Computed values

formula	case	functional	remark	core-level Ir 4f7/2 binding energy (from the Fermi level, calibrated to one measured line) [eV]	core-level Ir 4f7/2 binding-energy shift (relative to the substrate's own line) [eV]
Ir(111) with a quarter monolayer of O adsorbed at fcc hollows in a (2×2) pattern	surface Ir atom (bonded to O and 9 Ir, and to In of the adsorbate; 1.2 Å below the adsorbate-free surface's top heavy atom; one of 3 alike) beside reacted InMe3 (split into CH3In (on Ir) and 2 × CH3 (on Ir)), coverage 0.98 per nm²	RPBE ΔSCF on r²SCAN+rVV10 geometries	its lab check passed, but had no case like this; other products may be lower	60.65	-0.16